First-principles data

HISS gives a regular As-As bond with added 2 H near the interface of Al2O3 on As-terminated In0.5Ga0.5As(001) (interface 1 (Al2O3 on the upper As-terminated In0.5Ga0.5As(001) face), 1.2 Å into the In0.5Ga0.5As) (remark: one site in one model; includes a wider rearrangement of the stack; the same calculation in HSE06 missed its lab check) a thermodynamic charge transition level ε(+2/0) referenced to the In0.5Ga0.5As valence band maximum of 0.56 eV.